## Li6Nd(BO3)3 in P21/c, no. 14
r2SCAN results
incompressibility: 80 GPa

## Fe3NiN in Pm-3m
r2SCAN results
incompressibility: 205 GPa

## Ba2SrAl2As4 in C2/m, no. 12
r²SCAN+rVV10 results
incompressibility: 43 GPa

## TaFe5Pt6 in Cmmm, no. 65
r2SCAN results
incompressibility: 224 GPa

## TlAcO3 in P21/m, no. 11
r2SCAN results
incompressibility: 88 GPa

## SrAu2Si2 in I4/mmm
r2SCAN results
incompressibility: 96 GPa

## La6Ag5In in Cmmm
r2SCAN results
incompressibility: 52 GPa

## Cu4Au3Al4 in I4/mmm
r2SCAN results
incompressibility: 146 GPa

## ZrS2I2 in P-1, no. 2
r²SCAN+rVV10 results
incompressibility: 18 GPa

## BaCa2YPd in P4/mmm, no. 123
r2SCAN results
incompressibility: 30 GPa

## C12H8O14Sr2 in P-1
r²SCAN+rVV10 results
incompressibility: 34 GPa

## SrAu4Al2 in I4/mmm, no. 139
r2SCAN results
incompressibility: 106 GPa